DFT results

SrZrSi (Pmmn, #59) / DFT (r2SCAN) / maximum magnetic moment on an individual atom: 0.10 μ_B / net magnetization: 0.00 T / absolute DOS spin polarization at E_F: 2 % / magnetic energy difference ΔE = E_other − E_FM (lowest-energy other order): 294 meV per magnetic atom
BaIn2RuO6 (P6_3/mmc, #194) / DFT (r2SCAN) (remark: the magnetic order is undecided) / maximum magnetic moment on an individual atom: 0.96 μ_B / net magnetization: 0.00 T
CuHg3AlO5 (P-3m1, #164) / r2SCAN+rVV10 (remark: the magnetic order is undecided) / maximum magnetic moment on an individual atom: 0.33 μ_B / net magnetization: 0.05 T / absolute DOS spin polarization at E_F: 37 % / magnetic energy difference ΔE = E_other − E_FM (lowest-energy other order): 0.0 meV per magnetic atom
SrMn2Co2Ge3 (P4mm, #99) / DFT (r2SCAN) (remark: the magnetic order is undecided) / maximum magnetic moment on an individual atom: 3.78 μ_B / net magnetization: 0.00 T / absolute DOS spin polarization at E_F: 0.00 % / magnetic energy difference ΔE = E_other − E_FM (lowest-energy other order): -33 meV per magnetic atom
SrRu2Si (Pmma, #51) / DFT (r2SCAN) (remark: the magnetic order is undecided) / maximum magnetic moment on an individual atom: 0.99 μ_B / net magnetization: 0.29 T / absolute DOS spin polarization at E_F: 27 % / magnetic energy difference ΔE = E_other − E_FM (lowest-energy other order): 1 meV per magnetic atom
Ag2ScRuO5 (P-1) / DFT (r2SCAN) / maximum magnetic moment on an individual atom: 1.50 μ_B / net magnetization: 0.00 T / magnetic energy difference ΔE = E_other − E_FM (lowest-energy other order): -15 meV per magnetic atom
Zn2VO(AsO4)2 (Cc, #9) / r2SCAN+U+rVV10 / maximum magnetic moment on an individual atom: 0.71 μ_B / net magnetization: 0.00 T / magnetic energy difference ΔE = E_other − E_FM (lowest-energy other order): -2 meV per magnetic atom
NaFe4In2SbO12 (Pmna) / r2SCAN+U / maximum magnetic moment on an individual atom: 3.83 μ_B / net magnetization: 0.00 T / magnetic energy difference ΔE = E_other − E_FM (lowest-energy other order): -194 meV per magnetic atom
Zn2TiTe4 (P2, #3) / r2SCAN+rVV10 (remark: the magnetic order is undecided) / maximum magnetic moment on an individual atom: 0.64 μ_B / net magnetization: 0.00 T / absolute DOS spin polarization at E_F: 13 % / magnetic energy difference ΔE = E_other − E_FM (lowest-energy other order): 2 meV per magnetic atom
TaMoO4 (I4_1md, #109) / r2SCAN+U / maximum magnetic moment on an individual atom: 1.70 μ_B / net magnetization: 0.00 T / magnetic energy difference ΔE = E_other − E_FM (lowest-energy other order): -11 meV per magnetic atom
Li2Fe3Pd3Al8 (Pm-3m, #221) / DFT (PBEsol) / maximum magnetic moment on an individual atom: 1.11 μ_B / net magnetization: 0.04 T / absolute DOS spin polarization at E_F: 9 % / magnetic energy difference ΔE = E_other − E_FM (lowest-energy other order): -17 meV per magnetic atom
ThMn12-type YFe12 / DFT (r2SCAN) / maximum magnetic moment on an individual atom: 2.89 μ_B / net magnetization: 2.08 T / absolute DOS spin polarization at E_F: 54 % / magnetic energy difference ΔE = E_other − E_FM (lowest-energy other order): 190 meV per magnetic atom
IrSiO4 (P2_1, #4) / DFT (r2SCAN) / maximum magnetic moment on an individual atom: 0.07 μ_B / net magnetization: 0.02 T / absolute DOS spin polarization at E_F: 2 %
GeRuO4 (P2_1/c, #14) / DFT (r2SCAN) / maximum magnetic moment on an individual atom: 0.90 μ_B / net magnetization: 0.00 T
RuNb2O7 (C222_1, #20) / r2SCAN+rVV10 / maximum magnetic moment on an individual atom: 1.01 μ_B / net magnetization: 0.00 T / magnetic energy difference ΔE = E_other − E_FM (lowest-energy other order): -127 meV per magnetic atom
Ti2CrMn2C2 (I4/mmm, #139) / DFT (r2SCAN) / maximum magnetic moment on an individual atom: 2.83 μ_B / net magnetization: 0.49 T / absolute DOS spin polarization at E_F: 31 %
La3ScGe3 (Pnma, #62) / DFT (r2SCAN) (remark: the magnetic order is undecided) / maximum magnetic moment on an individual atom: 0.17 μ_B / net magnetization: 0.00 T / absolute DOS spin polarization at E_F: 0.00 % / magnetic energy difference ΔE = E_other − E_FM (lowest-energy other order): -1 meV per magnetic atom
Cu3NiO6 (R3, #146) / r2SCAN+U / maximum magnetic moment on an individual atom: 1.07 μ_B / net magnetization: 0.13 T / absolute DOS spin polarization at E_F: 100 %
LiCoMn2S4 (I-42m, #121) / DFT (r2SCAN) / maximum magnetic moment on an individual atom: 3.97 μ_B / net magnetization: 0.44 T / absolute DOS spin polarization at E_F: 100 % / magnetic energy difference ΔE = E_other − E_FM (lowest-energy other order): -176 meV per magnetic atom
Ti3Mo (R-3m, #166) / DFT (r2SCAN) / maximum magnetic moment on an individual atom: 1.10 μ_B / net magnetization: 0.49 T / absolute DOS spin polarization at E_F: 25 % / magnetic energy difference ΔE = E_other − E_FM (lowest-energy other order): 30.1 meV per magnetic atom
Sr8CoBi3N3 (P4/mmm, #123) / r2SCAN+rVV10 (remark: the magnetic order is undecided) / maximum magnetic moment on an individual atom: 2.13 μ_B / net magnetization: 0.09 T / absolute DOS spin polarization at E_F: 100 % / magnetic energy difference ΔE = E_other − E_FM (lowest-energy other order): 0.0 meV per magnetic atom
NiInO3 (Ibca) / r2SCAN+U / maximum magnetic moment on an individual atom: 1.12 μ_B / net magnetization: 0.21 T / magnetic energy difference ΔE = E_other − E_FM (lowest-energy other order): 5 meV per magnetic atom
NaFeCr4S8 (F-43m, #216) / DFT (r2SCAN) / maximum magnetic moment on an individual atom: 3.59 μ_B / net magnetization: 0.31 T / magnetic energy difference ΔE = E_other − E_FM (lowest-energy other order): -92 meV per magnetic atom
SrCu2RhN3 (Pm) / DFT (r2SCAN) (remark: the magnetic order is undecided) / maximum magnetic moment on an individual atom: 0.10 μ_B / net magnetization: 0.01 T / absolute DOS spin polarization at E_F: 6 %
Li3FeN2 (Pmna, #53) / DFT (r2SCAN) / maximum magnetic moment on an individual atom: 3.15 μ_B / net magnetization: 0.00 T / magnetic energy difference ΔE = E_other − E_FM (lowest-energy other order): -650.1 meV per magnetic atom
GeV2S4 (Fd-3m, #227) / DFT (r2SCAN) / maximum magnetic moment on an individual atom: 2.13 μ_B / net magnetization: 0.00 T / magnetic energy difference ΔE = E_other − E_FM (lowest-energy other order): -110 meV per magnetic atom
Mn3WN4 (I-42m, #121) / DFT (r2SCAN) / maximum magnetic moment on an individual atom: 3.67 μ_B / net magnetization: 0.00 T / magnetic energy difference ΔE = E_other − E_FM (lowest-energy other order): -368.9 meV per magnetic atom
Mo3C2H (P-62m, #189) / DFT (r2SCAN) / maximum magnetic moment on an individual atom: 0.29 μ_B / net magnetization: 0.27 T / absolute DOS spin polarization at E_F: 30 % / magnetic energy difference ΔE = E_other − E_FM (lowest-energy other order): 13 meV per magnetic atom
Co6AgAl (R-3m, #166) / DFT (r2SCAN) / maximum magnetic moment on an individual atom: 2.04 μ_B / net magnetization: 1.34 T / absolute DOS spin polarization at E_F: 66 % / magnetic energy difference ΔE = E_other − E_FM (lowest-energy other order): 103 meV per magnetic atom
FeCo2 (Immm) / revTPSS / maximum magnetic moment on an individual atom: 2.56 μ_B / net magnetization: 2.13 T / absolute DOS spin polarization at E_F: 64 % / magnetic energy difference ΔE = E_other − E_FM (lowest-energy other order): 94 meV per magnetic atom
LuNiO2 (C2/m, #12) / r2SCAN+U / maximum magnetic moment on an individual atom: 0.95 μ_B / net magnetization: 0.00 T / magnetic energy difference ΔE = E_other − E_FM (lowest-energy other order): -4 meV per magnetic atom
Cr2W2O9 (C2/c, #15) / DFT (r2SCAN) / maximum magnetic moment on an individual atom: 2.27 μ_B / net magnetization: 0.00 T / magnetic energy difference ΔE = E_other − E_FM (lowest-energy other order): -36 meV per magnetic atom